Formula  Symmetry  Method  Result
orthorhombic La4PSb2As  Cmmm  r²SCAN  density 5.845 g/cm³; mean distance to the nearest neighbour 3.167 Å; lattice constant a 8.990 Å; lattice constant b 12.73 Å; lattice constant c 4.495 Å; mean distance from As to its 6 nearest neighbours 3.203 Å
monoclinic ZnMg3SrO5  Cm  r²SCAN  density 4.498 g/cm³; mean distance to the nearest neighbour 2.101 Å; lattice constant a 10.06 Å; lattice constant b 3.067 Å; lattice constant c 8.107 Å; β of the conventional cell 115.4 °
orthorhombic Cu2Ca2SrBaN2  Amm2  r²SCAN  density 4.251 g/cm³; mean distance to the nearest neighbour 2.504 Å; lattice constant a 4.712 Å; lattice constant b 3.807 Å; lattice constant c 20.05 Å; mean distance from Sr to its 2 nearest neighbours 2.615 Å
tetragonal PtIrSr2Si2  P-4m2  r²SCAN  density 6.962 g/cm³; mean distance to the nearest neighbour 2.685 Å; mean distance from Ir to its 4 nearest neighbours 2.427 Å; mean distance from Pt to its 4 nearest neighbours 2.427 Å
AsSb5  Cm  r2SCAN+D3(BJ)  density 5.987 g/cm³; mean distance to the nearest neighbour 2.772 Å; lattice constant a 12.10 Å; lattice constant b 4.108 Å; lattice constant c 8.741 Å; β of the conventional cell 119.2 °
BaSrPt2Sn6  Amm2  r²SCAN  density 8.244 g/cm³; mean distance to the nearest neighbour 2.842 Å; lattice constant a 6.933 Å; lattice constant b 6.944 Å; lattice constant c 11.11 Å; mean distance from Ba to its 17 nearest neighbours 3.727 Å
orthorhombic Rh5IrV2  Amm2  r²SCAN  density 12.46 g/cm³; mean distance to the nearest neighbour 2.644 Å; lattice constant a 4.289 Å; lattice constant b 5.376 Å; lattice constant c 9.348 Å; mean distance from V to its 12 nearest neighbours 2.669 Å
monoclinic Ag3PtMg2  P2/m  r²SCAN  density 9.188 g/cm³; mean distance to the nearest neighbour 2.786 Å; mean distance from Ag to its 12 nearest neighbours 2.894 Å
SnGe8C  Cm  r²SCAN  density 5.522 g/cm³; mean distance to the nearest neighbour 2.303 Å; lattice constant a 20.47 Å; lattice constant b 3.911 Å; lattice constant c 5.549 Å; β of the conventional cell 105.5 °
Pd2Ag2Zn  I4/mmm  r²SCAN  density 10.62 g/cm³; mean distance to the nearest neighbour 2.688 Å; mean distance from Ag to its 12 nearest neighbours 2.884 Å
orthorhombic Mo9Ti2Hf  Immm  r²SCAN  density 9.841 g/cm³; mean distance to the nearest neighbour 2.696 Å; lattice constant a 4.456 Å; lattice constant b 9.026 Å; lattice constant c 9.547 Å; mean distance from Ti to its 14 nearest neighbours 2.924 Å
tetragonal Al8GaInN10  P4/m  HSE06  density 5.100 g/cm³; mean distance to the nearest neighbour 2.000 Å; lattice constant a 6.519 Å; lattice constant c 4.140 Å; mean distance from Ga to its 6 nearest neighbours 2.093 Å; mean distance from In to its 6 nearest neighbours 2.152 Å
monoclinic Mo8NiCr7B8  Cm  r²SCAN  density 8.267 g/cm³; mean distance to the nearest neighbour 2.179 Å; lattice constant a 7.550 Å; lattice constant b 7.522 Å; lattice constant c 9.032 Å; β of the conventional cell 90.06 °
B2CV6  R-3  r²SCAN  density 5.608 g/cm³; mean distance to the nearest neighbour 2.049 Å; lattice constant a 5.049 Å; lattice constant c 13.65 Å; mean distance from C to its 6 nearest neighbours 2.039 Å; mean distance from B to its 6 nearest neighbours 2.085 Å
triclinic Pd2SeTeS2  P1  rVV10  density 5.923 g/cm³; mean distance to the nearest neighbour 2.378 Å; lattice constant a 5.867 Å; lattice constant b 5.967 Å; lattice constant c 7.746 Å; mean distance from S to its nearest neighbour 2.257 Å
tetragonal Mo4W5Cr3V2Ta2  I-42m  r²SCAN  density 13.36 g/cm³; mean distance to the nearest neighbour 2.668 Å; lattice constant a 6.202 Å; lattice constant c 12.43 Å; mean distance from W to its 8 nearest neighbours 2.689 Å; mean distance from Cr to its 8 nearest neighbours 2.685 Å
LaLuB4C4  P4/m  r²SCAN  density 6.273 g/cm³; mean distance to the nearest neighbour 1.769 Å; lattice constant a 5.363 Å; lattice constant c 3.729 Å; mean distance from Lu to its 16 nearest neighbours 2.753 Å; mean distance from La to its 16 nearest neighbours 2.783 Å
tetragonal ZnHgMg2S4  I-42m  PBEsol  density 4.125 g/cm³; mean distance to the nearest neighbour 2.383 Å; lattice constant a 5.665 Å; lattice constant c 11.11 Å; mean distance from S to its 4 nearest neighbours 2.440 Å
monoclinic Bi4SrBaO8  Cm  r2SCAN+D3(BJ)  density 7.636 g/cm³; mean distance to the nearest neighbour 2.142 Å; lattice constant b 4.385 Å; β of the conventional cell 92.79 °; mean distance from Sr to its 7 nearest neighbours 2.642 Å; mean distance from Ba to its 7 nearest neighbours 2.721 Å
monoclinic PtBrCl2  C2/c  r²SCAN  density 5.708 g/cm³; mean distance to the nearest neighbour 2.353 Å; lattice constant a 6.284 Å; lattice constant b 10.84 Å; lattice constant c 12.07 Å; β of the conventional cell 101.9 °
orthorhombic Pt4SrBaGeSb3  I212121  r²SCAN  density 10.44 g/cm³; mean distance to the nearest neighbour 2.826 Å; lattice constant a 6.605 Å; lattice constant b 6.612 Å; lattice constant c 21.03 Å; mean distance from Ba to its 18 nearest neighbours 3.590 Å
monoclinic Bi4TeSe5  Cm  r2SCAN+D3(BJ)  density 7.428 g/cm³; mean distance to the nearest neighbour 2.910 Å; lattice constant a 20.40 Å; lattice constant b 4.166 Å; lattice constant c 7.196 Å; β of the conventional cell 96.70 °
monoclinic SiC3O8  C2  r²SCAN  density 2.660 g/cm³; mean distance to the nearest neighbour 1.403 Å; lattice constant a 5.876 Å; lattice constant b 11.08 Å; lattice constant c 4.100 Å; β of the conventional cell 116.1 °
monoclinic Ir2CaBaO8  C2  r²SCAN  density 6.144 g/cm³; mean distance to the nearest neighbour 1.997 Å; lattice constant c 6.197 Å; mean distance from Ba to its 6 nearest neighbours 2.632 Å; mean distance from Ca to its 6 nearest neighbours 2.387 Å